First-principles data

formula  space group  case  functional  remark  calculated E_g without the fault [eV]
CdTe  F-43m  intrinsic stacking fault on (111), under 2% tensile biaxial strain in the plane, repeated every 52 Å  HSE06 on r2SCAN geometries  not checked against measurements  1.320